Zr2Pt2GePb (R3m) by r²SCAN -> lowest optical phonon at the zone centre (negative if imaginary) 74.98 cm⁻¹, mean electronic relative permittivity 17.28, long-wavelength refractive index (mean over directions) 4.157
Pb$_{2}$CsF$_{5}$ (I4/mmm), uniaxially strained by +0.8% along [100] by r²SCAN -> lowest optical phonon at the zone centre (negative if imaginary) 51.24 cm⁻¹, mean electronic relative permittivity 3.114, long-wavelength refractive index (mean over directions) 1.765
InGa2P3 (Cmc21), -1.2% biaxial strain in the (100) plane by r²SCAN -> lowest optical phonon at the zone centre (negative if imaginary) 54.67 cm⁻¹, mean electronic relative permittivity 9.248, long-wavelength refractive index (mean over directions) 3.041
Rh$_{3}$Ca$_{2}$P (R$\bar{3}$m) by GGA-PBEsol -> lowest optical phonon at the zone centre (negative if imaginary) 93.24 cm⁻¹, resistivity from phonons at 300 K (in the basal plane) 39.22 μΩ cm, resistivity from phonons at 300 K (along c) 28.73 μΩ cm, electron-phonon coupling constant λ 0.518, electrons' mean free path at 300 K 5.234 nm
wurtzite cadmium telluride (P6$_{3}$mc), shear strain of +4.5% between the [11$\bar{2}$0] and [1$\bar{1}$00] directions by B1WC -> lowest optical phonon at the zone centre (negative if imaginary) 27.72 cm⁻¹
LiMg2AlO4 (I-42m) by MACE-MPA-0 (machine-learned potential) -> lowest optical phonon at the zone centre (negative if imaginary) 256.5 cm⁻¹
Pd$_{3}$Mg$_{2}$Ca (P4/mmm), keeping the CaMg$_{2}$Ag$_{3}$ lattice by MACE-MPA-0 (machine-learned potential) -> lowest optical phonon at the zone centre (negative if imaginary) 50.45 cm⁻¹
CrB-type YGe (Cmcm) by AM05 -> lowest optical phonon at the zone centre (negative if imaginary) 108.5 cm⁻¹
Ca$_{4}$P$_{2}$IBr (P2/m) by r²SCAN -> lowest optical phonon at the zone centre (negative if imaginary) 56.91 cm⁻¹
CuGaSe2 (P3m1) by HSE -> lowest optical phonon at the zone centre (negative if imaginary) 47.17 cm⁻¹
Al$_{2}$GaN$_{3}$ (I4/mmm), 10 GPa by GGA-PBEsol -> lowest optical phonon at the zone centre (negative if imaginary) 210.8 cm⁻¹, mean lattice thermal conductivity at 300 K 38.55 W/(m K), lattice thermal conductivity across the c axis at 300 K 43.32 W/(m K), mean lattice thermal conductivity at 300 K with a single isotope of each element 38.90 W/(m K)
GaInPoSe$_{2}$ (Cc) by GGA-PBEsol -> lowest optical phonon at the zone centre (negative if imaginary) 29.44 cm⁻¹
ZnPt$_{2}$Rh (Cmmm), -3% biaxial strain parallel to (001) by HSEsol -> lowest optical phonon at the zone centre (negative if imaginary) 81.56 cm⁻¹
Ga$_{2}$In$_{3}$N$_{4}$As (R3m), uniaxially strained by +0.75% along [0001] by PET-OMAD-S (machine-learned potential) -> lowest optical phonon at the zone centre (negative if imaginary) 42.89 cm⁻¹
In3BP2As2 (Amm2) by PET-MAD-S 1.6 (machine-learned potential) -> lowest optical phonon at the zone centre (negative if imaginary) 43.24 cm⁻¹
Sc4S4TeSe (C2/m) by PET-MAD-S 1.6 (machine-learned potential) -> lowest optical phonon at the zone centre (negative if imaginary) 50.47 cm⁻¹